1. Ge$_{5}$Si (100) (P2$_{1}$/m, monoclinic), film thickness: 13.8 Å, termination: H: HSE06 computed E$_{g}$ (direct) 1.617 eV, E$_{surf}$ with the bulk solid and H$_{2}$ molecules as reference states 0.426 J/m²
2. Hg$_{2}$ZnTe$_{3}$ (010) (Cc, monoclinic), 6.8 Å slab: HSE06 computed E$_{g}$ (direct) 1.685 eV